Calculated properties

Within DFT-r2SCAN, orthorhombic Ru1 Si1 Ti1 (#62) (under uniaxial strain of -2% in the [010] direction) is found to have a maximum first-shell bond length around ruthenium of 2.408 Å and a mean strain normal to the load axis of 0.712 %.
Within DFT-r2SCAN, orthorhombic Cu1 Ru4 (#71) (-1.2% biaxial strain parallel to (001)) is found to have a maximum first-shell bond length around ruthenium of 2.730 Å and a strain component in the direction normal to (001) of 0.931 %.